compound & space group & case & method & result \\
\hline
2H-MoSeS & P63mc & - & r²SCAN & CBM effective mass 0.77 m0 \\
TaNb2O3 & P4/mmm & wavelength: 633, thickness: 10 & r²SCAN & minimum plasma frequency over polarization directions 5.22 eV; optical reflectivity at a wavelength of 633 nm 52 %; −ε$_1$/ε$_2$ at 633 nm 0.00; L* value 79; a* (redness/greenness) -4; b* (yellowness/blueness) 3 \\